{"compound": "orthorhombic CoLa2O4", "method": "r2SCAN+U", "E(VB) − E(VB−1) in the spin channel of the valence-band maximum [eV]": 0.20}
{"compound": "triclinic C4CdFe3O12", "space_group": "No. 1", "method": "r2SCAN+U", "E(VB) − E(VB−1) in the spin channel of the valence-band maximum [eV]": 0.01, "separation of the valence-band edges of the two spin channels [eV]": 0.08}
{"compound": "monoclinic CeCl3Gd", "space_group": "No. 12", "method": "r2SCAN+U", "E(VB) − E(VB−1) in the spin channel of the valence-band maximum [eV]": 0.03}
{"compound": "triclinic C16H20CuN4O6", "space_group": "No. 2", "method": "r2SCAN+rVV10", "E(VB) − E(VB−1) in the spin channel of the valence-band maximum [eV]": 0.15, "separation of the valence-band edges of the two spin channels [eV]": 0.14}
{"compound": "CsCr(SeO4)2", "space_group": "P-3", "method": "r2SCAN meta-GGA", "E(VB) − E(VB−1) in the spin channel of the valence-band maximum [eV]": 0.18}
{"compound": "monoclinic Ag3NpRh2S6", "space_group": "No. 12", "method": "r2SCAN meta-GGA", "E(VB) − E(VB−1) in the spin channel of the valence-band maximum [eV]": 0.41}
{"compound": "orthorhombic AcO2PPu", "space_group": "No. 63", "method": "r2SCAN meta-GGA", "E(VB) − E(VB−1) in the spin channel of the valence-band maximum [eV]": 0.27}
{"compound": "tetragonal CrO6Sr2Zr", "space_group": "No. 87", "method": "r2SCAN+U", "E(VB) − E(VB−1) in the spin channel of the valence-band maximum [eV]": 0.00}
{"compound": "monoclinic CoCs2O4Pd", "space_group": "No. 12", "method": "r2SCAN+U+rVV10", "E(VB) − E(VB−1) in the spin channel of the valence-band maximum [eV]": 0.00}
{"compound": "monoclinic O6Sr2TaYb", "space_group": "No. 14", "method": "r2SCAN meta-GGA", "E(VB) − E(VB−1) in the spin channel of the valence-band maximum [eV]": 0.00}
{"compound": "orthorhombic F3KMn", "space_group": "No. 74", "method": "r2SCAN+U", "E(VB) − E(VB−1) in the spin channel of the valence-band maximum [eV]": 0.00}
{"compound": "tetragonal Ba2F2MnTe2", "space_group": "No. 115", "method": "r2SCAN+rVV10", "E(VB) − E(VB−1) in the spin channel of the valence-band maximum [eV]": 0.27}
{"compound": "monoclinic BrF2MnNa", "space_group": "No. 11", "method": "r2SCAN+U", "E(VB) − E(VB−1) in the spin channel of the valence-band maximum [eV]": 0.00}
{"compound": "quadruple perovskite Cu3Fe4O12Y", "space_group": "No. 204", "method": "r2SCAN+U", "E(VB) − E(VB−1) in the spin channel of the valence-band maximum [eV]": 0.00}
{"compound": "tetragonal Cs2F5FeKO", "space_group": "No. 107", "method": "r2SCAN+U", "E(VB) − E(VB−1) in the spin channel of the valence-band maximum [eV]": 0.00}
{"compound": "K3CeU2Te6", "space_group": "C2/m", "method": "r2SCAN+rVV10", "E(VB) − E(VB−1) in the spin channel of the valence-band maximum [eV]": 0.00}